CuFeO(PO4) (space group Pnma), neutral Fe vacancy by r²SCAN+U → total magnetic moment change ΔM upon vacancy formation 6 μB
Ca2GaSnN (space group P21/m), neutral N vacancy by r²SCAN+rVV10 → total magnetic moment change ΔM upon vacancy formation 0.00 μB
YPdGa (space group Pnma), neutral Y vacancy by r2SCAN → total magnetic moment change ΔM upon vacancy formation 0.00 μB
Heusler LiAg2In (space group Fm-3m), neutral indium vacancy (V_{In}) by r2SCAN → total magnetic moment change ΔM upon vacancy formation 0.00 μB
sulvanite-type copper vanadium telluride, neutral copper vacancy (Vac_{Cu}) by r2SCAN → total magnetic moment change ΔM upon vacancy formation 0.00 μB
silver indium disulfide (space group P-4m2), neutral silver vacancy (V_{Ag}) by r²SCAN+rVV10 → total magnetic moment change ΔM upon vacancy formation 0.00 μB
AgIr2O6 (silver iridium oxide) (space group P-31m), neutral oxygen vacancy (V_{O}) by r2SCAN → total magnetic moment change ΔM upon vacancy formation 2.19 μB
Ga2AlN3 (gallium aluminum nitride) (space group Cmc2_1), neutral nitrogen vacancy (V_{N}) by r2SCAN → total magnetic moment change ΔM upon vacancy formation 1 μB